Calculated properties

- Rb$_2$AgPS$_4$(100) (P$\bar{1}$), 11.5 Å film: HSE06 ionisation energy 4.75 eV
- FeBi$_2$HfO$_6$(010) (P2$_1$/c), 9.0 Å film: AM05 ionisation energy 3.83 eV
- Sr$_2$In$_2$O$_5$(100) (C2/m), 14.4 Å film: HSEsol ionisation energy 4.73 eV
- Hf$_2$SnSe$_6$ (P$\bar{3}$1m), two-dimensional crystal, 1 layer: HSE06+D3 ionisation energy 6.38 eV
- Ba$_2$CaF$_6$(010) (Immm), 11.9 Å film: HISS ionisation energy 8.71 eV
- AsP (P3m1), two-dimensional crystal, 1 layer: HISS (remark: doubtful: this k-mesh is coarse for a metal) ionisation energy 6.83 eV
- CdGeN$_2$ (cadmium germanium nitride) (I$\bar{4}$2d), (110)-oriented surface, 5.2 Å film: vdW-DF-C09 ionisation energy 5.36 eV
- CsVS$_3$, (100) slab, about 10 Å thick (on the ordered crystal's own axes): PBEsol ionisation energy 4.26 eV